First-principles data

Task: estimate the PET-MAD-S 1.6 (machine-learned potential) result for the (0001) C40 NbGe<sub>2</sub> surface (t<sub>film</sub> = 13.5 Å).
Answer: surface energy 1.77 J/m²

Task: estimate the LDA result for the (11-20) face of hafnium zinc nitride Hf<sub>2</sub>ZnN [R-3m, No. 166] (t<sub>film</sub> = 6.4 Å) (remark: doubtful: it includes the strain energy of another functional's geometry).
Answer: surface energy 2.61 J/m²

Q: What does HSE12s give for the (1 0 0) face of titanium indium antimonide Ti<sub>5</sub>In<sub>2</sub>Sb [I4/mmm, No. 139] (t<sub>film</sub> = 6.2 Å) (remark: doubtful: it includes the strain energy of another functional's geometry)?
A: The surface energy is 1.62 J/m².

Task: estimate the r2SCAN result for the (100) surface of LaTiPt2Zn [I-4m2] (4.0 Å film).
Answer: surface energy 1.45 J/m²

Q: What does r2SCAN give for the (1 0 1) face of Mg<sub>4</sub>Pd<sub>5</sub>Bi intermetallic [P4/mmm, No. 123] (t<sub>film</sub> = 9.5 Å)?
A: The surface energy is 1.31 J/m².

Q: What does rev-vdW-DF2 give for Ge3SSeTe(010) surface [Cm] (7.9 Å thick film) (remark: doubtful: it includes the strain energy of another functional's geometry)?
A: The surface energy is 0.37 J/m².

Task: estimate the SevenNet-0 (machine-learned potential) result for the (10-10) face of scandium nickel gallium germanide Sc<sub>3</sub>NiGa<sub>3</sub>Ge<sub>2</sub> [P-62m, No. 189] (t<sub>film</sub> = 5.7 Å).
Answer: surface energy 1.05 J/m²

Task: estimate the PBEsol result for the (10-10) face of Sc<sub>4</sub>PdCu<sub>2</sub>Ga intermetallic [R-3m, No. 166] (t<sub>film</sub> = 5.3 Å).
Answer: surface energy 1.58 J/m²